Calculated properties

Compound	Case	Theory	Remark	Average length of the stretching bonds [Å]
OH-terminated α-cristobalite SiO₂(101) with 4.9 single Si-OH groups per nm²	band of the Ti-O stretch of O bonded to Hf and Ti (one mode per cell) at the reacting site after the step Hf-O-H* + Ti(OMe)4 → Hf-O-Ti(OMe)3* + MeOH (earlier: HfCl4 binds at O-H and loses Cl as HCl, then H2O replaces the grafted group's Cl with OH, releasing HCl (three times)), cell covering 1.6 square nanometres	DFT (PBEsol)	the product may have lower forms	1.788